Calculated properties

We ran DLPNO-CCSD(T)/CBS//B3LYP-D4 plus ωB97M-V/SMD solvation on the breaking of the silicon-silicon bond in Si(SiH<sub>3</sub>)<sub>2</sub>F-SiH<sub>3</sub> (a molecular model of silicon) by the OH⁻ ion in water (3 added explicit waters, c(etchant) = 1 mol/L, along the associative path) (remark: this method missed its lab check; rough, as its top isn't a saddle) and found that its overall free-energy barrier ΔG‡ (25 °C, largest climb from the reactants or any earlier minimum) is 26.9 kJ mol⁻¹ and its log₁₀(k<sub>TST</sub>/s⁻¹) per bond (25 °C, [etchant] = 1 M) is 8.1.

When In-Sb bond breaking by H<sub>3</sub>PO<sub>4</sub>(aq) in InSb modeled as an In(OH)<sub>2</sub>(H<sub>2</sub>O)-SbH<sub>2</sub> cluster (3 extra explicit H2O, [etchant] = 1 M, incoming ligand coordinates to the metal first) is calculated with ωB97M-V/SMD//B3LYP-D4 (remark: this method missed its lab check; the metal has fewer neighbors than in many solids, so may react far more easily than its film; the metal may hold too few waters; ωB97M-V's barriers on metals are below measured ones), the overall free-energy barrier ΔG‡ (25 °C, largest climb from the reactants or any earlier minimum) is 121.2 kJ mol⁻¹ and the log₁₀(k<sub>TST</sub>/s⁻¹) per bond (25 °C, [etchant] = 1 M) is -8.4.

We ran ωB97M-V/SMD//B3LYP-D4 on H<sub>2</sub>SO<sub>4</sub>-assisted hydrolysis of the Si–O bond in Si(CH<sub>3</sub>)(OH)<sub>2</sub>-OSiH<sub>3</sub> (a low-k organosilicate cluster model) in aqueous solution (3 extra explicit H2O, [preassociated etchant] = 1 M, associative mechanism) (remark: this method missed its lab check) and found that its overall free-energy barrier ΔG‡ (25 °C, largest climb from the reactants or any earlier minimum) is 76.3 kJ mol⁻¹ and its log10 k (Eyring, per bond, k in s⁻¹, 25 °C, 1 M preassociated etchant) is -0.6.

When the aqueous cleavage of the Si-C bond of SiF3-CH3 (a cluster model of a low-k organosilicate) by acid hydrolysis with H3O⁺ (1 further explicit water, etchant at 1 mol/L, associative path) is calculated with DLPNO-CCSD(T)/CBS//B3LYP-D4 plus ωB97M-V/SMD solvation (remark: this method missed its lab check; with so few waters the separated reactants lie too high, so the etchant seems too reactive), the overall free-energy barrier ΔG‡ (25 °C, largest climb from the reactants or any earlier minimum) is 210.5 kJ mol⁻¹ and the log₁₀(k<sub>TST</sub>/s⁻¹) per bond (25 °C, [etchant] = 1 M) is -24.1.

We ran LC-ωPBE-D3(BJ)/SMD//B3LYP-D4 on splitting of Si(OSiH<sub>3</sub>)<sub>2</sub>(OH)–CH<sub>3</sub> (a cluster mimicking low-k organosilica) at the Si–C bond by HF<sub>2</sub>⁻ under aqueous conditions (associative alternative to the lowest reaction path identified, at 1 M etchant with 3 more explicit waters) (remark: this method missed its lab check) and found that its overall free-energy barrier ΔG‡ (25 °C, largest climb from the reactants or any earlier minimum) is 171.6 kJ mol⁻¹.

We ran LC-ωPBE-D3(BJ)/SMD//B3LYP-D4 on the aqueous cleavage of the Si-H bond of Si(SiH3)(CH3)(OH)-H (a cluster model of silicon with carbon) by F⁻ (3 added explicit waters, c(etchant) = 1 mol/L, along the associative path) (remark: this method missed its lab check) and found that its overall free-energy barrier ΔG‡ (25 °C, largest climb from the reactants or any earlier minimum) is 94.3 kJ mol⁻¹ and its log₁₀(k<sub>TST</sub>/s⁻¹) per bond (25 °C, [etchant] = 1 M) is -3.7.

We ran r²SCAN-D4/SMD//B3LYP-D4 on the aqueous HF + H<sub>3</sub>PO<sub>4</sub> etch step that breaks the Si-O bond of the SiO<sub>2</sub> model cluster Si(OSiH<sub>3</sub>)<sub>2</sub>F-OSiH<sub>3</sub> (3 extra explicit H2O, [preassociated etchant] = 1 M, associative mechanism) (remark: this method missed its lab check) and found that its overall free-energy barrier ΔG‡ (25 °C, largest climb from the reactants or any earlier minimum) is 55.6 kJ mol⁻¹ and its log10 k (Eyring, per bond, k in s⁻¹, 25 °C, 1 M preassociated etchant) is 3.0.

When Si–O bond cleavage in the silicon oxynitride cluster model Si(NHSiH<sub>3</sub>)<sub>2</sub>(OH)-OSiH<sub>3</sub> by OH⁻ in aqueous solution (3 added explicit waters, c(etchant) = 1 mol/L, along the associative path) is calculated with ωB97M-V/C-PCM//B3LYP-D4 (remark: this method missed its lab check), the overall free-energy barrier ΔG‡ (25 °C, largest climb from the reactants or any earlier minimum) is 36.1 kJ mol⁻¹ and the log₁₀(k<sub>TST</sub>/s⁻¹) per bond (25 °C, [etchant] = 1 M) is 6.5.

When the aqueous cleavage of the Si-N bond of Si(NH2)2(OH)-NHSiH3 (a cluster model of silicon nitride) by acetic acid (3 added explicit waters, c(etchant) = 1 mol/L, along the associative path) is calculated with ωB97M-V/C-PCM//B3LYP-D4 (remark: this method missed its lab check; probably overstates the barrier, as another protonated group would leave first; ωB97M-V's Si-N barriers are far below those from measured etch rates), the overall free-energy barrier ΔG‡ (25 °C, largest climb from the reactants or any earlier minimum) is 61.8 kJ mol⁻¹ and the log₁₀(k<sub>TST</sub>/s⁻¹) per bond (25 °C, [etchant] = 1 M) is 2.0.

When the aqueous reaction between HF and Si(OH)<sub>3</sub>-CH<sub>2</sub>CH<sub>2</sub>SiH<sub>3</sub> (a cluster analogue of SiC or SiCO) that breaks the Si–C linkage (associative alternative to the lowest reaction path identified, at 1 M etchant with 3 more explicit waters) is calculated with PBE0-D3(BJ)/SMD//B3LYP-D4 (remark: this method missed its lab check), the overall free-energy barrier ΔG‡ (25 °C, largest climb from the reactants or any earlier minimum) is 165.1 kJ mol⁻¹.

We ran ωB97M-V/SMD//B3LYP-D4 on the aqueous-phase hydrolysis of the Sn-O linkage by water in the Sn(OH)<sub>3</sub>-OSn(OH)<sub>3</sub> cluster representing SnO<sub>2</sub> (hydrolyzed in pure water, 3 more waters included explicitly) (remark: this method missed its lab check; the metal has fewer neighbors than in many solids, so may react far more easily than its film; the metal may hold too few waters; ωB97M-V's barriers on metals are below measured ones; forms with a further bridge, which can be much lower, were left out) and found that its overall free-energy barrier ΔG‡ (25 °C, largest climb from the reactants or any earlier minimum) is 45.2 kJ mol⁻¹ and its log10 of the Eyring rate constant per bond (s⁻¹) in pure water at 25 °C is 4.9.

We ran ωB97M-V/SMD//B3LYP-D4 on aq. HO<sub>2</sub>⁻ oxidation of Ge(SiH<sub>3</sub>)(OH)<sub>2</sub>-SiH<sub>3</sub> (Ge-Si bond, cluster model for SiGe) (explicit solvation by 2 extra H2O, etchant conc. 1 M, nonconcerted oxidation, alternate mechanism to the lowest found) (remark: this method missed its lab check; rough, as a constrained structure stands in for a saddle; ωB97M-V's barriers for Ge and SiGe are far above those from measured etch rates) and found that its overall free-energy barrier ΔG‡ (25 °C, largest climb from the reactants or any earlier minimum) is 59.6 kJ mol⁻¹.

We ran PBE0-D3(BJ)/SMD//B3LYP-D4 on the SiH(GeH<sub>3</sub>)<sub>2</sub>-GeH<sub>3</sub> + H<sub>2</sub>O<sub>2</sub> reaction in water (Si–Ge bond oxidation, cluster model of SiGe) (concerted oxidation with 3 additional explicit waters, etchant concentration 1 mol L⁻¹) (remark: this method missed its lab check; ωB97M-V's barriers for Ge and SiGe are far above those from measured etch rates) and found that its overall free-energy barrier ΔG‡ (25 °C, largest climb from the reactants or any earlier minimum) is 125.5 kJ mol⁻¹ and its log₁₀(k<sub>TST</sub>/s⁻¹) per bond (25 °C, [etchant] = 1 M) is -9.2.

When the aqueous cleavage of the Si-Ge bond of Si(GeH3)2(OH)-GeH3 (a cluster model of SiGe) by water (3 further explicit waters, in pure water, associative path) is calculated with PBE0-D3(BJ)/SMD//B3LYP-D4 (remark: this method missed its lab check; a lower path may exist; ωB97M-V's barriers for Ge and SiGe are far above those from measured etch rates), the overall free-energy barrier ΔG‡ (25 °C, largest climb from the reactants or any earlier minimum) is 89.6 kJ mol⁻¹ and the log10 of the Eyring rate constant per bond (s⁻¹) in pure water at 25 °C is -2.9.

We ran LC-ωPBE-D3(BJ)/SMD//B3LYP-D4 on Si–C bond scission by water in the low-k SiOCH cluster model SiF<sub>3</sub>–CH<sub>3</sub> under aqueous conditions (4 additional explicit water molecules, pure water, associative pathway, not the lowest one found) (remark: this method missed its lab check) and found that its overall free-energy barrier ΔG‡ (25 °C, largest climb from the reactants or any earlier minimum) is 153.0 kJ mol⁻¹.

When the aqueous cleavage of the Si-P bond of SiH2(OH)-PH2 (a cluster model of phosphorus-doped silicon) by HF2⁻ (3 further explicit waters, etchant at 1 mol/L, associative path) is calculated with ωB97M-V/C-PCM//B3LYP-D4 (remark: this method missed its lab check; rough, as its top isn't a saddle), the overall free-energy barrier ΔG‡ (25 °C, largest climb from the reactants or any earlier minimum) is 56.6 kJ mol⁻¹ and the log₁₀(k<sub>TST</sub>/s⁻¹) per bond (25 °C, [etchant] = 1 M) is 2.9.

When the aqueous cleavage of the Si-Si bond of SiF2-Si on an edge of a ten-atom cage cut from silicon and capped with H, as on a (100) face (a cluster model of silicon) by HF2⁻ (3 further explicit waters, etchant at 1 mol/L, associative path) is calculated with ωB97M-V/SMD//B3LYP-D4 (remark: this method missed its lab check; rough, as its top isn't a saddle), the overall free-energy barrier ΔG‡ (25 °C, largest climb from the reactants or any earlier minimum) is 39.7 kJ mol⁻¹, the log₁₀(k<sub>TST</sub>/s⁻¹) per bond (25 °C, [etchant] = 1 M) is 5.8 and the common logarithm of the per-bond second-order rate constant k<sub>2</sub> in L mol⁻¹ s⁻¹ (Eyring theory, 25 °C, infinite dilution) is 6.5.

We ran ωB97M-V/C-PCM//B3LYP-D4 on NH<sub>3</sub>-assisted hydrolysis of the Si–C bond in Si(OH)<sub>3</sub>-CH<sub>3</sub> (a low-k organosilicate cluster model) in aqueous solution (3 added explicit waters, c(etchant) = 1 mol/L, along the associative path) (remark: this method missed its lab check) and found that its overall free-energy barrier ΔG‡ (25 °C, largest climb from the reactants or any earlier minimum) is 160.6 kJ mol⁻¹ and its log₁₀(k<sub>TST</sub>/s⁻¹) per bond (25 °C, [etchant] = 1 M) is -15.3.

When the aqueous oxidation of the Si-Si bond of SiH(SiH3)2-SiH3 (a cluster model of silicon) by H2O2 with H3O⁺ (3 further explicit waters, etchant at 1 mol/L, its parts already together, one-step oxidation) is calculated with PBE0-D3(BJ)/SMD//B3LYP-D4 (remark: this method missed its lab check), the overall free-energy barrier ΔG‡ (25 °C, largest climb from the reactants or any earlier minimum) is 125.0 kJ mol⁻¹ and the log10 k (Eyring, per bond, k in s⁻¹, 25 °C, 1 M preassociated etchant) is -9.1.

When the aqueous cleavage of the Si-N bond of Si(NH2)3-N(SiH3)2 (a cluster model of silicon nitride) by water (helped by ethylenediamine) (3 further explicit waters, etchant at 1 mol/L, associative path) is calculated with ωB97M-V/C-PCM//B3LYP-D4 (remark: this method missed its lab check; probably overstates the barrier, as another protonated group would leave first; ωB97M-V's Si-N barriers are far below those from measured etch rates), the Gibbs energy of activation at 25 °C taken as the largest increase from the reactants or any preceding minimum on or off the reaction path is 84.2 kJ mol⁻¹ and the log₁₀(k<sub>TST</sub>/s⁻¹) per bond (25 °C, [etchant] = 1 M) is -2.0.

When OH⁻-induced splitting of Sc(OH)<sub>2</sub>(H<sub>2</sub>O)-NHSc(OH)<sub>2</sub>(H<sub>2</sub>O) (ScN model cluster) at its Sc–N bond under aqueous conditions (with 3 extra water molecules treated explicitly, 1 mol L⁻¹ etchant, via hydrolysis) is calculated with LC-ωPBE-D3(BJ)/SMD//B3LYP-D4 (remark: this method missed its lab check; the metal has fewer neighbors than in many solids, so may react far more easily than its film; the metal may hold too few waters; ωB97M-V's barriers on metals are below measured ones; forms with a further bridge, which can be much lower, were left out), the overall free-energy barrier ΔG‡ (25 °C, largest climb from the reactants or any earlier minimum) is 39.9 kJ mol⁻¹ and the log₁₀(k<sub>TST</sub>/s⁻¹) per bond (25 °C, [etchant] = 1 M) is 5.8.

We ran ωB97M-V/C-PCM//B3LYP-D4 on the Si-N cleavage reaction in silicon nitride wet etching by aqueous H<sub>2</sub>PO<sub>4</sub>⁻ (model cluster SiF<sub>3</sub>-NHSiH<sub>3</sub>) (3 added explicit waters, c(etchant) = 1 mol/L, along the associative path) (remark: this method missed its lab check; ωB97M-V's Si-N barriers are far below those from measured etch rates) and found that its overall free-energy barrier ΔG‡ (25 °C, largest climb from the reactants or any earlier minimum) is 48.7 kJ mol⁻¹ and its log₁₀(k<sub>TST</sub>/s⁻¹) per bond (25 °C, [etchant] = 1 M) is 4.3.

When aqueous Si–O hydrolysis (cluster: Si(OH)<sub>3</sub>-OSiF<sub>3</sub>, model for: SiO<sub>2</sub>, reagent: H2O, assisting species: H<sub>3</sub>PO<sub>4</sub>) (associative alternative to the lowest reaction path identified, at 1 M etchant with 3 more explicit waters) is calculated with LC-ωPBE-D3(BJ)/SMD//B3LYP-D4 (remark: this method missed its lab check), the overall free-energy barrier ΔG‡ (25 °C, largest climb from the reactants or any earlier minimum) is 82.1 kJ mol⁻¹.

When the aqueous-phase hydrolysis of the Si-O linkage by water in the Si(OSiH<sub>3</sub>)<sub>3</sub>-OH cluster representing SiO<sub>2</sub> (associative mechanism, in pure water, 3 extra water molecules treated explicitly) is calculated with PBE0-D3(BJ)/SMD//B3LYP-D4 (remark: this method missed its lab check), the overall free-energy barrier ΔG‡ (25 °C, largest climb from the reactants or any earlier minimum) is 77.0 kJ mol⁻¹ and the log10 of the Eyring rate constant per bond (s⁻¹) in pure water at 25 °C is -0.7.

We ran ωB97M-V/C-PCM//B3LYP-D4 on aq. HO<sub>2</sub>⁻ oxidation of GeH(OH)<sub>2</sub>-SiH<sub>3</sub> (Ge-Si bond, cluster model for SiGe) (stepwise oxidation mechanism, 3 additional explicit waters, etchant concentration 1 mol/L) (remark: this method missed its lab check; ωB97M-V's barriers for Ge and SiGe are far above those from measured etch rates) and found that its overall free-energy barrier ΔG‡ (25 °C, largest climb from the reactants or any earlier minimum) is 23.5 kJ mol⁻¹ and its log₁₀(k<sub>TST</sub>/s⁻¹) per bond (25 °C, [etchant] = 1 M) is 8.7.

When H<sub>3</sub>O⁺-assisted hydrolysis of Si(OH)F<sub>2</sub>–CH<sub>3</sub> (a cluster mimicking low-k organosilica) at the Si–C bond in water (3 added explicit waters, c(etchant) = 1 mol/L, along the associative path) is calculated with r²SCAN-D4/SMD//B3LYP-D4 (remark: this method missed its lab check; probably too high, as the hydronium must stay beside the bond), the overall free-energy barrier ΔG‡ (25 °C, largest climb from the reactants or any earlier minimum) is 171.3 kJ mol⁻¹ and the log₁₀(k<sub>TST</sub>/s⁻¹) per bond (25 °C, [etchant] = 1 M) is -17.2.

When the Hf–O bond-breaking reaction between OH⁻ and HfF<sub>3</sub>-OSi(OH)<sub>3</sub> (hafnium silicate in the cluster approximation) under aqueous conditions (with 3 extra water molecules treated explicitly, 1 mol L⁻¹ etchant, via hydrolysis) is calculated with PBE0-D3(BJ)/SMD//B3LYP-D4 (remark: this method missed its lab check; rough, as its top isn't a saddle; the metal has fewer neighbors than in many solids, so may react far more easily than its film; the metal may hold too few waters; ωB97M-V's barriers on metals are below measured ones; forms with a further bridge, which can be much lower, were left out), the overall free-energy barrier ΔG‡ (25 °C, largest climb from the reactants or any earlier minimum) is 48.0 kJ mol⁻¹ and the log₁₀(k<sub>TST</sub>/s⁻¹) per bond (25 °C, [etchant] = 1 M) is 4.4.

When H<sub>3</sub>PO<sub>4</sub>-promoted Si–N hydrolysis of the silicon nitride model cluster Si(NHSiH<sub>3</sub>)(NH<sub>2</sub>)<sub>2</sub>-NH<sub>2</sub> in water (3 added explicit waters, c(etchant) = 1 mol/L, along the associative path) is calculated with ωB97M-V/SMD//B3LYP-D4 (remark: this method missed its lab check; ωB97M-V's Si-N barriers are far below those from measured etch rates), the overall free-energy barrier ΔG‡ (25 °C, largest climb from the reactants or any earlier minimum) is 27.0 kJ mol⁻¹ and the log₁₀(k<sub>TST</sub>/s⁻¹) per bond (25 °C, [etchant] = 1 M) is 8.1.

We ran ωB97M-V/C-PCM//B3LYP-D4 on neutral hydrolysis of the Si–C bond of the SiC or SiCO model cluster Si(CH<sub>2</sub>SiH<sub>3</sub>)<sub>2</sub>(OH)-CH<sub>2</sub>SiH<sub>3</sub> in water (3 further explicit waters, in pure water, an alternative to the lowest path found, dissociative path) (remark: this method missed its lab check; rough, as a constrained structure stands in for a saddle) and found that its overall free-energy barrier ΔG‡ (25 °C, largest climb from the reactants or any earlier minimum) is 208.5 kJ mol⁻¹.

We ran PBE0-D3(BJ)/SMD//B3LYP-D4 on the Ge-O bond-breaking step for Ge (cluster model Ge(GeH<sub>3</sub>)<sub>3</sub>-OH) reacting with HCl in water (direct mechanism with no adduct intermediate, 3 additional explicit waters, preformed etchant complex at 1 mol/L) (remark: this method missed its lab check) and found that its Gibbs energy of activation at 25 °C taken as the largest increase from the reactants or any preceding minimum on or off the reaction path is 30.9 kJ mol⁻¹ and its log10 k (Eyring, per bond, k in s⁻¹, 25 °C, 1 M preassociated etchant) is 7.4.

We ran r²SCAN-D4/SMD//B3LYP-D4 on the aqueous cleavage of the Ge-H bond of Ge(SiH3)F2-H (a cluster model of SiGe) by OH⁻ (3 further explicit waters, etchant at 1 mol/L, associative path) (remark: this method missed its lab check; rough, as its top isn't a saddle; ωB97M-V's barriers for Ge and SiGe are far above those from measured etch rates) and found that its overall free-energy barrier ΔG‡ (25 °C, largest climb from the reactants or any earlier minimum) is 120.9 kJ mol⁻¹ and its log₁₀(k<sub>TST</sub>/s⁻¹) per bond (25 °C, [etchant] = 1 M) is -8.4.

We ran PBE0-D3(BJ)/SMD//B3LYP-D4 on Al-N bond breaking by HF(aq) in AlN modeled as an Al(OH)<sub>2</sub>(H<sub>2</sub>O)-NHAl(OH)<sub>2</sub>(H<sub>2</sub>O) cluster (3 extra explicit H2O, [etchant] = 1 M, incoming ligand coordinates to the metal first) (remark: this method missed its lab check; the metal has fewer neighbors than in many solids, so may react far more easily than its film; the metal may hold too few waters; ωB97M-V's barriers on metals are below measured ones; forms with a further bridge, which can be much lower, were left out) and found that its overall free-energy barrier ΔG‡ (25 °C, largest climb from the reactants or any earlier minimum) is 52.1 kJ mol⁻¹ and its log₁₀(k<sub>TST</sub>/s⁻¹) per bond (25 °C, [etchant] = 1 M) is 3.7.